Computed values

compound, symmetry, case, functional, remark, result
"GaN(0001), with NH2 on three in four of the top Ga atoms and NH3 on the rest", -, "C atom (in C5HF6O2, which has no bond to the surface; bonded to 3 F and C; one of 2 alike) of reacted hexafluoroacetylacetone (enol) (split into C5HF6O2 (with no bond to the surface) and H (on N)), coverage 0.95 per nm²", r2SCAN ΔSCF on r2SCAN+rVV10 geometries, "its lab check passed, but had no case like this; the slab has an unscreened polarization field; the slab's own field lowers the top's lines by roughly 0.2 eV against the substrate's; other products may be lower", "C 1s core ionization energy (relative to the vacuum level of the surface with no adsorbate, calibrated using one experimental peak) 296.03 eV"
surface reaction RuH2(PF3)4_ads → RuH2(PF3)3_ads + PF3_ads at the Al/Ru-terminated (110) surface of RuAl, -, -, RPBE//rev-vdW-DF2, "only an estimate, as no saddle converged", transition-state energy relative to the gas-phase reactant 0.87 eV
a-InZnO (In:Zn = 1:5), -, "O atom (bonded to 1 In and 3 Zn; 2.42 Å from the defect) at an O vacancy (charge +2; the missing O was bonded to 1 In and 3 Zn; nearest metals Zn at 2.0 Å, Zn at 2.2 Å, Zn at 2.5 Å, In at 2.6 Å and In at 3.3 Å)", r²SCAN, "not checked against measurements; a learned potential made the glass; without the cell's charged background, about 0.2 eV higher per unit of positive charge; with the core hole its sign may differ", initial-state O 1s binding energy relative to the average for oxygen in the defect-free film 0.15 eV; initial-state chemical shift of the O 1s XPS binding energy from the same atom's defect-free value 0.43 eV
hydroxylated (0001) slab of wurtzite ZnO (bridging OH: 5.6 nm⁻²), -, "C atom (bonded to O and 2 C, and to O of the surface) of intact adsorbed acetylacetone (enol), coverage 0.92 × 10¹⁴ cm⁻²", r2SCAN+rVV10, "the slab has an unscreened polarization field; at best metastable, as a reacted form is lower; a bond of the surface opens", "r(C-O) 1.49 Å; C-C bond length (min) 1.53 Å; maximum C–C bond length 1.54 Å; adsorbate–substrate bond distance d(C–O) 1.36 Å; height along the surface normal, measured from the adsorbate-free slab's topmost heavy atom 1.2 Å"
isolated Au adatom at a close-packed step edge of Pt(100), -, -, transition-state theory on RPBE with r2SCAN+rVV10's prefactor, the same calculation in r2SCAN+rVV10 missed its lab check on barriers, per-path rate constant for adatom hopping on the terrace at 25 °C 9500 s⁻¹; per-path rate constant for adatom hopping on the terrace at 100 °C 440000 s⁻¹; per-path rate constant for adatom hopping on the terrace at 250 °C 3.6e+07 s⁻¹; per-path rate constant for adatom hopping on the terrace at 400 °C 4.1e+08 s⁻¹
HfO2, Pca2_1, "Ta–Sr complex (Ta_Hf–Sr_Hf), charge 0, spin 1/2, about C1 symmetry, nucleus: O with 1 O at 2.08 Å, 2 Hf at 2.08 Å and 1 Sr at 2.32 Å, with the most spin", DD-PBE0 on HSE06 geometries, this charge is never the stable one; the electron may be partly the host's own, "isotropic ¹⁷O HFCC -51.0 MHz; axial component of the ¹⁷O hyperfine tensor, (A∥ − A_iso)/2 -95.3 MHz; ¹⁷O CQ -9.80 MHz; atomic spin population (Voronoi partitioning) 0.587 electrons"
GaP, -, "vacancy–Si complex (V_Ga–Si_Ga), charge 0, spin 1, about Cs symmetry, nucleus: Si with 4 P at 2.23 to 2.30 Å, part of the defect, 4.55 Å from the atom with the most spin", DD-PBE0 on HSE06 geometries, -, atomic spin population (Voronoi partitioning) -0.001 electrons
B4C, Cm, "I substitutional on C, lattice site of multiplicity 2 and Wyckoff letter a, bonded to 4 B, bond lengths averaging 1.56 Å", r²SCAN, this charge state isn't settled, "I–B nearest-neighbour bond length for charge -3 2.06 Å; I off-site displacement, q = -3 0.56 Å"
ZnSnO3 in non-crystalline form, -, "reaction Sn-O + H2 → Sn-H + H-O of one molecule with one Sn-O bond, for one 1.96 Å bond chosen for a low-energy transition state, attacked Sn bonded to 5 O, leaving O bonded to 2 Zn and 1 Sn at 104° and 124° to that bond", PBE0-D3(BJ) on r2SCAN+rVV10 geometries, a learned potential made the glass; reducing the cations instead may be far more favourable; the attacked bond doesn't fully break; a higher saddle may lie on the way, computed Γ-point band gap of the cell at the transition state 2.54 eV
a-HfO2/a-In2O3 stack, -, "O atom (bonded to 1 O at 1.45 Å, 1 Hf at 2.11 Å and 1 In at 2.17 Å; 4.5 Å from the defect's centre; 0.2 Å into the amorphous In2O3 from the interface) at Al on In's site with added H (charge +3; 4.1 Å into the amorphous In2O3 from the interface) in a stack", r2SCAN ΔSCF on HSE06 geometries, atoms' shifts narrowly missed their lab check; one small model of the interface; includes a wider rearrangement of the stack, O 1s BE shift vs. the same atom without the defect 3.06 eV
HfZrO4, P-1, "Cd on Hf's site, an ordered alloy, with the pure elements as reservoirs", rev-vdW-DF2 with HSE06 band edges, not checked against measurements, ΔHf (EF = E_VBM + Eg/2) 7.98 eV; equilibrium charge state for a mid-gap Fermi level -2 e
Ru, P63/mmc, "randomly placed Mo atoms on Ru sites, 6.2 per 100 lattice sites", r2SCAN on PBEsol geometries, -, "electronic density of states at the Fermi energy, N(EF) 0.74 states/(eV atom)"
reaction SiH2Cl2* → SiHCl2* + H* on Si-terminated PtSi(011) (axes b < a < c) precovered with 3.8 CH2CHCH2 per nm², -, in-plane cell area 1.58 nm², RPBE//rev-vdW-DF2, not checked against measurements, ΔrE for separately adsorbed species -0.59 eV
amorphous Ga2O3, -, "O atom (bonded to 3 Ga; 2.69 Å from the defect) (the lower in coupling of 2 such) at an O vacancy holding one H (charge +1; as H on metal; the missing O was bonded to 3 Ga; nearest metals Ga at 2.0 Å, Ga at 2.0 Å, Ga at 2.2 Å, Ga at 3.1 Å and Ga at 3.3 Å)", r²SCAN, such values missed their lab check; a learned potential made the glass, ¹⁷O quadrupolar coupling constant C_Q 6.07 MHz; ηQ 0.56
reactant complex of the gas-phase protolysis SiCl(CH3)2(N(CH3)2) + HCl → SiCl2(CH3)(N(CH3)2) + CH4, -, calculated as a singlet, ωB97X-D3(BJ), -, entropy change from the isolated reactants at 298 K and 1 bar -138.0 J/(mol K); N–H bond length (additional bond between the reactants) 1.55 Å; Mayer bond order for the additional inter-reactant N-H bond 0.17; net Hirshfeld charge on the first reactant moiety 0.19 e
wurtzite AlN, P63mc, "Ca on Al's site next to Y on Al's site, charge +1, spin 1, about Cs symmetry, nucleus: Al with 4 N at 1.86 to 1.90 Å, 1.9 Å from the atom with the most spin, mean of 2 alike", r2SCAN on HSE06 geometries, the isotropic part lacks core polarization, isotropic hyperfine parameter a for ²⁷Al -12.8 MHz; ²⁷Al dipolar hyperfine coupling b (A∥ = a_iso + 2b) 0.32 MHz
the reaction AlH2(EtCp)* → AlH2* + (EtCp)* on Al-terminated Ni2Al3(10-11), -, -, r2SCAN+rVV10//rev-vdW-DF2, the same calculation in rev-vdW-DF2 missed its lab check, transition-state energy relative to the gas-phase reactant -2.10 eV
amorphous In-Ga-Zn oxide (In:Ga:Zn = 1:1:4), -, "O atom (neighbours Ga at 1.94 Å (which has 4 O), Ga at 1.97 Å (4 O), Zn at 2.05 Å (4 O), In at 2.28 Å (6 O); 3.81 Å from the defect) at an O vacancy with one H 3.6 Å away (charge -1; as H on metal; the missing O was bonded to 2 In and 2 Zn; the metals nearest to the vacant site are In at 1.8 Å, In at 2.1 Å, Zn at 2.3 Å, Zn at 2.4 Å and In at 3.5 Å)", r²SCAN, "such values missed their lab check; a learned potential made the glass; it may ionize in a larger cell; metals trap two of the electrons, and in HSE06 such forms are almost never as stable as charge +1", ¹⁷O quadrupolar coupling constant C_Q -2.85 MHz; ηQ 0.41
"charge-compensated La-doped HfO2, space group Pbcn (No. 60), 6.25% cation-site doping, 1.56% of O sites vacant", -, "on a (111) polar-phase template at +2% epitaxial strain, in its own energetically favored orientation, one Hf30La2O63 quasirandom configuration", r2SCAN+rVV10, not checked against measurements, shortest edge length of the pseudo-cubic unit cell 5.049 Å; bpc (apc ≤ bpc ≤ cpc) 5.216 Å; longest cell edge in the pseudocubic setting 5.512 Å
"one Mg adatom on O/TiN(111) (θ_O = 1 ML, O on the sites of the next N layer)", -, -, rev-vdW-DF2, the same calculation in r2SCAN+rVV10 missed its lab check on barriers; an idealized termination, lowest-barrier direction's hop activation energy 0.611 eV
4H-SiC, -, "vacancy–Al complex (V_C–Al_Si), hexagonal C site plus cubic (k) Si site, M(q = 0) = 1 μ_B, M(q = -1) = 0 μ_B", HISS, the spin is unsure, "generalized coordinate change ΔQ, charge states 0/-1 1.79 amu^½ Å; largest atom displacement on changing charge state, 0/-1 0.17 Å"
amorphous SiO2 with one OH group to six Si (modelled as Si36O75H6), -, "reaction Si-OH + HBr → Si-Br + H2O of one molecule with one Si-OH bond, at one 1.61 Å bond picked as typical, with the attacked Si bonded to 4 O, and the leaving O to 1 H and 1 Si at an angle of 120° to the bond, in the product", r2SCAN+rVV10, the glass is a bond-switching model, Si–Br distance (attacked atom to the molecule's Br) 2.17 Å
solid Cr(C7H5F3)(CO)3 (C7H5F3 has SMILES FC(F)(F)c1ccccc1), -, "molecular crystal, space group P21/c, 4 formula units per primitive cell", r2SCAN+rVV10//rev-vdW-DF2, the same calculation in rev-vdW-DF2 missed its lab check on differences between like compounds; a free molecule wasn't fully relaxed, vibrationless sublimation energy Δ_subE at 0 K 113.9 kJ mol⁻¹; ΔH_subl at T = 298 K 107.8 kJ mol⁻¹
"hydroxylated rutile SnO2(110) (4.7 terminal OH nm⁻², 4.7 bridging OH nm⁻²)", -, "reaction O-H* + O-GaEt2* → (O)2GaEt* + C2H6 (later ligand exchange; following O-H* + GaEt3 → O-GaEt2* + C2H6; the grafted Ga is bonded to one O and one OH of the surface), A = 1.29 nm² per surface cell", rev-vdW-DF2//r2SCAN+rVV10, not checked against measurements; sensitive to the slab's thickness, "energy of reaction to the separated products, best of the sites examined 0.12 eV"
rhombohedral (R3m) InGaZnO4 in which 6.25% of the Ga is replaced by Pb ([Pb] = 7.7×10²⁰ cm⁻³), -, "periodically doped crystal, Ga and Zn segregated by layer, neutral dopants, cell held at the pristine r2SCAN size and shape, no spin-orbit interaction", r²SCAN, not checked against measurements; its carriers are neither clearly free nor bound, "computed mean in-gap impurity-band position ⟨EIB⟩ − E_VBM (majority spin) 1.37 eV; computed E_bottom(in-gap impurity band, majority spin) − EV 1.08 eV; computed energy above Ev of the top of the majority-spin impurity band in the band gap 1.44 eV; fractional occupancy f of the majority-spin impurity band within the gap 96 %; degree of localisation on Pb of the majority-spin impurity band in the gap 31 %; weight on the first coordination shell of Pb of the majority-spin impurity band (IB) within the bandgap 46 %"
initially clean Mo(110) with 1.2 H atoms added per nm², -, "recoil ejection of MoH from the surface, kick along the outward normal to the group MoH as a whole with ligands that it shared with its neighbours, which has 10 Mo-Mo and 2 H-Mo bonds to the surface and whose Mo lies 1.11 Å below the highest atom, 0.84 nm² cell at 0 K", r²SCAN, this method missed its lab check on differences between elements' cohesive energies, energy required to fully detach neutral MoH without re-optimisation of either fragment 8.49 eV
GaAs, -, "Ga–B complex (Ga_As–B_Ga), charge +1, spin 1/2, about Cs symmetry, nucleus: Ga with 4 As at 2.45 to 2.47 Å, 6.24 Å from the atom with the most spin, mean of 2 alike", DD-PBE0 on HSE06 geometries, probably depends on the cell's size, atomic spin population (Voronoi partitioning) 0.018 electrons
zircon-type HfSiO4, -, "vacancy–Si complex (V_Hf–Si_Hf), charge -1, spin 1/2, about C1 symmetry, nucleus: Si with 4 O at 1.59 to 1.67 Å, part of the defect, 3.94 Å from the atom with the most spin", DD-PBE0 on HSE06 geometries, -, atomic spin population (Voronoi partitioning) 0.000 electrons
interstitial F in amorphous In-Zn oxide (In:Zn = 1:3), -, mean over sites, HSE06 (relaxed in HSE06) + transition-state theory with r2SCAN prefactors, a learned potential made the glass; not checked against measurements; a lower hop is often missed; one hop doesn't show how mobile it is, "lg of the lowest-barrier F migration-hop rate in s⁻¹, charge -1, at 100 °C 1.9; lg of the lowest-barrier F migration-hop rate in s⁻¹, charge -1, at 250 °C 5.0; lg of the lowest-barrier F migration-hop rate in s⁻¹, charge -1, at 400 °C 6.8"
"Cl adsorbed on clean InP(110), coverage 1.4 nm⁻²", -, surface area of 1.47 nm² per cell, RPBE//r2SCAN+rVV10, "a rebuilt layer, which a real surface needn't reach; r2SCAN+rVV10 missed its lab check on level shifts", "change in vacuum level on surface modification, aligned to the potential in the slab interior 0.58 eV"
[Au(C10H13N2O8)(OH)]⁻(aq), -, "distorted square pyramidal, singlet, ligand bound by 2 amine N and 2 carboxyl O, protonated at carboxyl O; ligand, in any protonation state: ethylenediaminetetraacetate", B3LYP-D4/C-PCM with no outer waters, -, shortest distance from Au to a coordinated carboxyl O atom 2.008 Å; longest Au–O(carboxyl) bond length 2.035 Å; d_min(Au–Namine) 2.084 Å; maximum Au–N_amine distance 2.669 Å; Au–OH distance 2.001 Å
InAlP2 (P-4m2) with C on 12.5% of the Al sites (1.4×10²¹ cm⁻³), -, "ordered alloy, periodic array of neutral dopants, at the undoped r2SCAN lattice, site symmetry m, no spin-orbit coupling", TASK on r2SCAN geometries, "not checked against measurements; another form is close in energy, and other methods may prefer it; the valence band edge is ill-defined", "computed impurity-band centre of the third-lowest majority-spin in-gap band, measured from the valence-band maximum 2.66 eV; computed bottom of the third-lowest majority-spin impurity band in the gap (above the valence band edge) 2.19 eV; computed top of the third-lowest majority-spin impurity band in the gap (above the valence band edge) 2.93 eV; filling of the third-lowest majority-spin impurity band in the gap 0.0 %; share on C of the third-lowest majority-spin impurity band in the gap 6.0 %; share on C's neighbors of the third-lowest majority-spin impurity band in the gap 21 %"